{"formula": "WSTe", "sg": "R3m, no. 160", "case": "atomically thin sheet, 1-layer slab", "xc": "DFT (LDA)", "cleavage energy [J/m2]": 0.43}
{"formula": "In2GaAs3", "sg": "I-4m2", "case": "neutral Ga vacancy, 30-atom cell", "xc": "DFT (PBEsol)", "mean outward shift of the defect site's first shell of neighbours [Å]": -0.259, "largest shift of a host atom [Å]": 0.273}
{"formula": "Li8HfO6", "sg": "R-3, no. 148", "xc": "DFT (PBEsol)", "formation energy [eV/atom]": -2.31}
{"formula": "HgZn3S3Se", "sg": "P3m1", "case": "neutral Se interstitial, 32-atom cell, from the pure elements", "xc": "DFT (PBEsol)", "formation energy [eV]": 1.86}